formula; symmetry; system; method; calculated widest DOS gap near the Fermi level EF [eV]; calculated energy gap between occupied and unoccupied states [eV]
Ba6Ni5O15; No. 155; substitutional aluminum on the nickel site (site 3 of 3), 1 in 5; PBEsol; 0.781; 0.000